Simulation summary

At the DFT (PBEsol) level, the point defect Pt_Cu in PdCuAl2 (space group P4/mmm) (on 1 of 8 sublattice sites) (remark: doubtful) shows a substitution energy of -1.6 eV. At the LAK level, a neutral Rh vacancy (4-fold site) in Sc2Rh5AlB2 (space group P4/mbm) (40-atom cell, from the pure elements) (remark: doubtful: it includes the strain energy of another functional's geometry) shows a defect formation energy of 2.5 eV. According to r²SCAN+SOC, Ba2ZnIn(110) (space group Fm-3m) (slab thickness = 11.6 Å) has a work function of 2.6 eV. At the DFT-LDA level, VNbO4 (space group Pmma) shows a density of states within about 0.4 eV of the Fermi level of 0.359 states/eV per atom, a spin polarisation near the Fermi level of 61.64 % and a largest spin moment on one atom of 1.519 μB. According to HSE06 hybrid DFT, Pd substituting for Li in LiSb3O8 (space group P21/c) (1 in 4) (remark: doubtful: the moment doesn't fit the electron count, so bands are partly filled on this k-mesh) has a calculated widest gap near the Fermi level of 1.145 eV, a calculated gap between filled and empty levels of 0.000 eV, a net spin moment of the cell of 1.5 μB and a largest spin moment on one atom of 1.375 μB. According to DFT (PBEsol), the point defect La_Ca in BaCaZnSe3 (space group Cmcm) (on 1 of 6 sublattice sites) has a substitution energy of 0.3 eV. At the AM05 level, SrPt3Si2 (space group P6/mmm) shows a density of states within about 0.4 eV of the Fermi level of 0.463 states/eV per atom, a shear modulus (Hill average) of 54.60 GPa, a Young's modulus (Hill average) of 146.4 GPa, an elastic constant C11 of 194.3 GPa, an elastic constant C12 of 110.5 GPa and an elastic constant C13 of 124.7 GPa. At the rev-vdW-DF2 level, Ti2FePt(110) (space group P4/mmm) (slab thickness = 10.1 Å) (remark: doubtful: it includes the strain energy of another functional's geometry) shows a surface energy of 2.3 J/m². At the HSE06 hybrid DFT level, AuAg4Al (space group Cmmm) shows a density of states within about 0.2 eV of the Fermi level of 0.234 states/eV per atom. According to r²SCAN+SOC, Mg6Pd2Cu(11-20) (space group P-3m1) (slab thickness = 9.1 Å) (remark: doubtful) has a density of states within about 0.2 eV of the Fermi level of 0.377 states/eV per atom. According to HISS, roterbärite (CuPdBiSe3) has a calculated band gap of 1.3 eV. According to r2SCAN meta-GGA, Sr4Al2Ge2BiAs (space group Pm) has a volume of 32 Å³ per atom. According to r2SCAN meta-GGA, the point defect V_Pt^{0} (12-fold site) in Pt4Si (space group P4/nmm) (40-site supercell, μ_Si at the Si-rich limit) has a defect formation energy of 0.5 eV. At the r²SCAN+rVV10 level, the point defect Cl_O (next to 3 Lu) in Y2LuScO6 (space group P-6m2) (on 1 of 18 sublattice sites) (remark: doubtful: it includes the strain energy of another functional's geometry) shows a substitution energy of 5.9 eV. According to DFT (PBEsol), Ca substituting for Sr (5-fold site) in Sr5InGa5 (space group P-6m2) (1 in 15) has a density of states within about 0.4 eV of the Fermi level of 0.551 states/eV per atom. According to r2SCAN meta-GGA, MgBe3Cd2Se6 (space group P1) has a calculated band gap of 2.6 eV. At the optB88-vdW level, the point defect Ag_Au (5-fold site) in Sr2Au3Zn4Al (space group C222) (on 1 of 9 sublattice sites) (remark: doubtful: it includes the strain energy of another functional's geometry) shows a substitution energy of 0.9 eV. At the vdW-DF2 level, Ti6Pb2O(10-10) (space group P-3m1) (slab thickness = 15.4 Å) shows a density of states within about 0.2 eV of the Fermi level of 1.168 states/eV per atom. At the HSE06 hybrid DFT level, TaWSiC3 (space group Cm) shows a calculated band gap of 0.0 eV. According to r2SCAN meta-GGA, RhCo5Ni2 (space group Pmmn) has a density of states within about 0.4 eV of the Fermi level of 0.717 states/eV per atom, a spin polarisation near the Fermi level of -64.75 % and a largest spin moment on one atom of 2.028 μB. According to rVV10, Ga substituting for Ge in Li2BaGeO4 (space group I-42m) (25% Ga) has a net spin moment of the cell of 0.999 μB and a largest spin moment on one atom of 0.150 μB. At the DFT (PBEsol) level, Mg5HfAg4 (space group P4/mmm) shows a density of states within about 0.4 eV of the Fermi level of 0.445 states/eV per atom. At the HSEsol level, CaSn2S3(110) (space group I4/mmm) (slab thickness = 11.4 Å) shows a calculated smallest direct gap of 2.014 eV. According to PET-OMAD-S (machine-learned potential), ZrAlMoN3(110) (space group I4mm) (slab thickness = 4.3 Å) has a surface energy of 1.2 J/m².